Calculated properties

compound  system  functional  site spin magnetisation (Voronoi-cell integration) [electrons]
cubic gallium phosphide  Cd-Zn pair (Cd$_{Ga}$–Zn$_{Ga}$), charge -1, spin 1/2, about Cs symmetry, nucleus: P with 3 Ga at 2.34 to 2.36 Å and 1 Zn at 2.39 Å, 3.69 Å from the atom with the most spin  PBEsol on HSE06 geometries  0.092